According to PBE, TaWMoC₃ (space group #146) has a density of states within about 0.2 eV of the Fermi energy of 0.441 states/eV per atom.
At the TPSS level, hcp Zn (space group P63/mmc) (+2% uniaxial strain along [0001], other dimensions held) shows a density of states within about 0.2 eV of the Fermi energy of 0.196 states/eV per atom.
According to SCAN, Cd₇Sn (space group #123) (+4.5% shear, axes [001] and [100]) has a density of states within about 0.2 eV of the Fermi energy of 0.342 states/eV per atom.
At the PBEsol level, NbZr₂O₆ (space group #164) shows a density of states within about 0.2 eV of the Fermi energy of 0.705 states/eV per atom, a Voigt–Reuss–Hill shear modulus of 96.85 GPa, a Young's modulus (Voigt–Reuss–Hill average) of 258.7 GPa, a C11 of 390.7 GPa, a C12 of 178.4 GPa and a C13 of 222.2 GPa.
According to r²SCAN, Ag₃CuCo₂Sn₂ (space group #38) (remark: doubtful) has a density of states within about 0.2 eV of the Fermi energy of 0.432 states/eV per atom.
According to PW91, VCr₃Si₄ (space group #146) (+0.8% equibiaxial strain in (0001)) has a density of states within about 0.2 eV of the Fermi energy of 0.960 states/eV per atom, an E(ε) − E(0) of 1.638 meV/atom and an average of the two in-plane principal stresses (tension taken as positive) of 2.882 GPa.
At the optB88-vdW level, Cu₂CdSnO₄ (space group #107) (at p = 10 GPa) shows a density of states within about 0.2 eV of the Fermi energy of 0.381 states/eV per atom.
At the PBEsol level, TaFeGe (space group P-62m) (on the lattice of CrFeGe) shows a density of states within about 0.2 eV of the Fermi energy of 0.552 states/eV per atom, a degree of spin polarisation around E_F of -34.17 % and a largest single-site spin moment (m_max) of 1.034 Bohr magnetons.
According to PBEsol, PtPdSi (space group #194) (constrained to the PtNiSi lattice) has a density of states within about 0.2 eV of the Fermi energy of 0.432 states/eV per atom.
At the PBEsol level, an atomically thin sheet of Nb₂SeTe₃ (uniaxial ε = +0.8% along the shortest lattice translation) shows a density of states within about 0.2 eV of the Fermi energy of 0.904 states/eV per atom, an E(ε) − E(0) of 0.086 meV/atom and an in-plane uniaxial stress (+ tensile, − compressive) of 0.359 N/m.
At the rSCAN level, TiVSiGe (space group Pmm2) shows a density of states within about 0.2 eV of the Fermi energy of 0.562 states/eV per atom.
At the PBEsol level, antiperovskite La₃InN (space group #221) (-2% equibiaxial strain in (001)) shows a density of states within about 0.2 eV of the Fermi energy of 0.511 states/eV per atom, an E(ε) − E(0) of 11.24 meV/atom and an average of the two in-plane principal stresses (tension taken as positive) of -3.537 GPa.
According to LAK, Ba2RuTaO6 (space group P4/mmm) has a density of states within about 0.2 eV of the Fermi energy of 0.207 states/eV per atom, a degree of spin polarisation around E_F of -86.06 % and a largest single-site spin moment (m_max) of 0.745 Bohr magnetons.
At the r²SCAN level, TiPTe₃ (space group #148) shows a density of states within about 0.2 eV of the Fermi energy of 0.350 states/eV per atom, a degree of spin polarisation around E_F of 23.29 % and a largest single-site spin moment (m_max) of 0.965 Bohr magnetons.
At the LDA level, an atomically thin sheet of Hf₂TaSe₆ shows a density of states within about 0.2 eV of the Fermi energy of 0.333 states/eV per atom.
Experimentally, unstrained VPt3 (phase not stated) has an ordered moment of 1 μB (for V, 1.7 K, atomically ordered). At the PBE level, VPt3 (space group Pm-3m) (-1.5% biaxial strain in the (111) plane, other dimensions held) shows a density of states within about 0.2 eV of the Fermi energy of 1.079 states/eV per atom, a degree of spin polarisation around E_F of 72.46 %, a largest single-site spin moment (m_max) of 1.415 Bohr magnetons, an E(ε) − E(0) of 13.02 meV/atom and an average of the two in-plane principal stresses (tension taken as positive) of -9.525 GPa.